Simulation summary

* (110) Hf3MgN surface in No. 63, 12.5 Å film: HSE06 density of states N(E) averaged over approximately EF ± 0.2 eV 0.541 states/eV per atom
* (0001) Au6CuSn12 surface in No. 148, 7.6 Å film: r²SCAN density of states N(E) averaged over approximately EF ± 0.2 eV 0.407 states/eV per atom
* Ni2PTe2 in No. 194, 2D form, 3 layers: OFR2 density of states N(E) averaged over approximately EF ± 0.2 eV 0.540 states/eV per atom
* Sc8InS4 in I4/m, (101) surface, 3.4 Å film: MVS density of states N(E) averaged over approximately EF ± 0.2 eV 1.216 states/eV per atom